Formula; Space group; Case; Functional; Mean atomic volume [A^3/atom]
LiLaO₂; #129; -; LDA; 13.9
La₃In₄Ge₂; #12; -; HSE06; 27.6
SrBi₂TiO₆; #146; at 12 GPa; PBEsol; 13.1
La₂NP; #129; at 2 GPa; PBEsol; 22.7
YNi₃B₂; #191; -; SevenNet-0 (machine-learned potential); 11.1
Sr₄Sn₃O₁₀; #139; ε_biax = +1.6% in the (100) plane; rigid-ion Morse (force field); 14.4
ordered Sn₀.₄₅Ge₀.₁₅Si₀.₄; #5; under uniaxial strain of +2% in the [001] direction; r2SCAN; 27.0
ordered Mg₀.₂₅Hg₀.₇₅S₀.₆₂₅Se₀.₃₇₅; #156; ε_biax = -1.2% in the (112̄0) plane; BEEF-vdW; 27.8
Sc₄Pt₂PdNi; #166; at 8 GPa; PBEsol; 16.0
KIF; #139; -; HSE06; 28.5
Ti2NbCo6Ni3; R3m; +0.5% biaxial strain in the (11-20) plane; r2SCAN; 11.5
Zr2TiSe3Te3; P3m1; at 3 GPa; r2SCAN+D3(BJ); 24.9